With r²SCAN+rVV10, we obtain for the reaction AlMe2(OiPr) → AlMe(OiPr)* + Me* (AlMe2(OiPr) = isopropoxodimethylaluminium) at a full inhibitor layer of acetylacetone (enol) (bound by Hacac → C5H7O2* + ½ H2; 2.5 per nm²), less one molecule per cell, on clean (0001) surface of ruthenium (supercell area of 1.57 nm²) (remark: not checked against measurements; other bonds change too) a reaction energy (from the separated reactants to the adsorbed products) of -2.98 eV.